DFT results

| Crystal | Case | Method | Remark | Result |
|---|---|---|---|---|
| aqueous-phase rupture of the Si-H bond of the Si model Si(SiH3)2(OH)-H by F⁻ accompanied by NH4⁺ | extra explicit H2O: 3, etchant: 1 mol/L, preassociated, mechanism: associative | B3LYP-D4/C-PCM | this method missed its lab check | Gibbs energy rise at 25 °C (between the two points that set ωB97M-V's barrier) 81.6 kJ/mol |
| zircon-type HfSiO4 | Ti_{Hf}-F_{O} complex, charge +1, atom: Hf with 7 O at 2.04 to 2.33 Å and 1 F at 2.22 Å, 2.2 Å from the defect | r2SCAN ΔSCF | such values missed their lab check, which had only other elements; the frozen core may make Hf's shifts 10 to 20% too large | core-level Hf 4f binding-energy shift (relative to the perfect crystal) 0.54 eV; initial-state part of the Hf 4f shift (relative to the perfect crystal) 0.55 eV; final-state (screening) part of the Hf 4f shift (relative to the perfect crystal) -0.01 eV |